Simulation summary

* antifluorite Li2Te, (311) slab, 11.8 Å film: DFT (PBE) ⟨dNN⟩ 2.686 Å, slab thickness between the outermost nuclei 10.21 Å, shortest nearest-neighbor distance 2.543 Å
* Mg2ZnO3 [C2/m], (010) surface, 9.1 Å film: DFT (PBE) ⟨dNN⟩ 2.055 Å, slab thickness between the outermost nuclei 7.437 Å, shortest nearest-neighbor distance 2.006 Å
* rock-salt TiN [Fm-3m], (110) surface, 6.0 Å film: DFT (PBE) ⟨dNN⟩ 2.011 Å, slab thickness between the outermost nuclei 4.440 Å, shortest nearest-neighbor distance 1.976 Å
* orthorhombic ZnAgCa2 [Amm2, No. 38], (010) slab, 8.1 Å film: DFT (PBEsol) ⟨dNN⟩ 2.849 Å, slab thickness between the outermost nuclei 6.178 Å, shortest nearest-neighbor distance 2.595 Å
* rhombohedral Al2TeSe [R3m, No. 160], sheet, 3 layers: PBE+D3(BJ) ⟨dNN⟩ 2.549 Å, out-of-plane distance between the outermost atoms 21.67 Å, average interlayer spacing 8.326 Å
* monoclinic Hg3Cd2Se2Te3 [Cm, No. 8], (010) slab, 4.6 Å film: DFT (r2SCAN) ⟨dNN⟩ 2.653 Å, slab thickness between the outermost nuclei 3.004 Å, shortest nearest-neighbor distance 2.583 Å
* wurtzite MgTe, (11-20) slab, 6.9 Å film: DFT (PBE) ⟨dNN⟩ 2.759 Å, slab thickness between the outermost nuclei 4.931 Å, shortest nearest-neighbor distance 2.736 Å
* TiO2(B), (100) slab, 17.6 Å film: DFT (PBE) ⟨dNN⟩ 1.857 Å, slab thickness between the outermost nuclei 16.06 Å, shortest nearest-neighbor distance 1.735 Å
* face-centered cubic Ni, (111) slab, 4.0 Å film: DFT (PBEsol) ⟨dNN⟩ 2.409 Å, slab thickness between the outermost nuclei 1.950 Å, shortest nearest-neighbor distance 2.409 Å
* tetragonal Al3AgLa [I4mm, No. 107], (100) slab, 13.1 Å film: DFT (PBE) ⟨dNN⟩ 2.741 Å, slab thickness between the outermost nuclei 11.19 Å, shortest nearest-neighbor distance 2.551 Å
* monoclinic TaTiGe2Si2 [C2, No. 5], (100) slab, 8.5 Å film: DFT (r2SCAN) ⟨dNN⟩ 2.531 Å, slab thickness between the outermost nuclei 6.854 Å, shortest nearest-neighbor distance 2.381 Å
* IrO2 [P42/mnm], (001) surface, 4.7 Å film: DFT (PBEsol) ⟨dNN⟩ 1.906 Å, slab thickness between the outermost nuclei 3.097 Å, shortest nearest-neighbor distance 1.880 Å
* vacancy-ordered double perovskite WRb2Cl6 [Fm-3m, No. 225], (111) slab, 5.7 Å film: DFT (PBEsol) ⟨dNN⟩ 2.582 Å, slab thickness between the outermost nuclei 2.727 Å, shortest nearest-neighbor distance 2.365 Å
* tetragonal TiZrSr2O6 [I4/m, No. 87], (100) slab, 5.6 Å film: DFT (PBEsol) ⟨dNN⟩ 2.003 Å, slab thickness between the outermost nuclei 4.776 Å, shortest nearest-neighbor distance 1.765 Å
* Hf3TiC2N2 [P4mm], (110) surface, 9.1 Å film: DFT (PBE) ⟨dNN⟩ 2.160 Å, slab thickness between the outermost nuclei 7.055 Å, shortest nearest-neighbor distance 1.987 Å
* ScLaTe, (100) film, about 9 Å thick (on the ordered crystal's own axes), with W for the outermost Sc: DFT (PBE) ⟨dNN⟩ 2.852 Å, out-of-plane distance between the outermost atoms 7.548 Å, distance from a substituent to the closest unsubstituted atom of the slab 2.752 Å
* anti-rutile Ti2N, (001) slab, 4.5 Å film: DFT (PBEsol) ⟨dNN⟩ 1.955 Å, slab thickness between the outermost nuclei 3.059 Å, shortest nearest-neighbor distance 1.905 Å
* rhombohedral Al2AsSb [R3m, No. 160], (11-20) slab, 8.5 Å film: DFT (PBE) ⟨dNN⟩ 2.522 Å, slab thickness between the outermost nuclei 7.295 Å, shortest nearest-neighbor distance 2.457 Å
* Nb2AsP [Pc], (010) surface, 9.6 Å film: DFT (PBEsol) ⟨dNN⟩ 2.494 Å, slab thickness between the outermost nuclei 8.705 Å, shortest nearest-neighbor distance 2.383 Å
* orthorhombic MnCoAs2 [Pmn21, No. 31], (100) slab, 6.9 Å film: DFT (PBE) ⟨dNN⟩ 2.335 Å, slab thickness between the outermost nuclei 5.575 Å, shortest nearest-neighbor distance 2.246 Å
* CuNbO3 [R-3c], (11-20) surface, 5.1 Å film: DFT (PBEsol) ⟨dNN⟩ 1.863 Å, slab thickness between the outermost nuclei 4.632 Å, shortest nearest-neighbor distance 1.789 Å
* 2H-WSSe [P63mc, No. 186], sheet, 2 layers: PBE+D3(BJ) ⟨dNN⟩ 2.453 Å, out-of-plane distance between the outermost atoms 9.505 Å, average interlayer spacing 6.244 Å
* orthorhombic NiPtGe [Pmmn, No. 59], (100) slab, 4.2 Å film: DFT (PBEsol) ⟨dNN⟩ 2.358 Å, slab thickness between the outermost nuclei 3.337 Å, shortest nearest-neighbor distance 2.296 Å
* Rh2O3(II)-type In2O3, (100) slab, 8.0 Å film: DFT (PBEsol) ⟨dNN⟩ 2.095 Å, slab thickness between the outermost nuclei 6.282 Å, shortest nearest-neighbor distance 2.062 Å
* monoclinic MoTiHf2C4 [C2/m, No. 12], (010) slab, 6.3 Å film: DFT (PBEsol) ⟨dNN⟩ 2.063 Å, slab thickness between the outermost nuclei 4.707 Å, shortest nearest-neighbor distance 1.981 Å
* trigonal CuMgSrSb2 [P3m1, No. 156], (11-20) slab, 8.9 Å film: DFT (PBEsol) ⟨dNN⟩ 2.751 Å, slab thickness between the outermost nuclei 7.218 Å, shortest nearest-neighbor distance 2.608 Å
* AlAs, (110) film, about 12 Å thick, with P for the outermost As: DFT (PBE) ⟨dNN⟩ 2.419 Å, out-of-plane distance between the outermost atoms 10.27 Å, distance from a substituent to the closest unsubstituted atom of the slab 2.370 Å
* monoclinic NiPtGe2 [P21/m, No. 11], (010) slab, 5.4 Å film: DFT (PBEsol) ⟨dNN⟩ 2.357 Å, slab thickness between the outermost nuclei 3.573 Å, shortest nearest-neighbor distance 2.296 Å
* L12 Ni3Mn, (111) slab, 6.1 Å film: DFT (PBEsol) ⟨dNN⟩ 2.455 Å, slab thickness between the outermost nuclei 4.138 Å, shortest nearest-neighbor distance 2.449 Å
* Si2CGe [P3m1], (11-20) surface, 6.9 Å film: DFT (PBE) ⟨dNN⟩ 2.000 Å, slab thickness between the outermost nuclei 6.826 Å, shortest nearest-neighbor distance 1.827 Å
* trigonal K2GeF6, (10-10) slab, 19.5 Å film: DFT (PBEsol) ⟨dNN⟩ 2.030 Å, slab thickness between the outermost nuclei 17.67 Å, shortest nearest-neighbor distance 1.799 Å
* β-Sn [I41/amd, No. 141], (100) slab, 8.9 Å film: DFT (PBE) ⟨dNN⟩ 3.058 Å, slab thickness between the outermost nuclei 5.699 Å, shortest nearest-neighbor distance 3.025 Å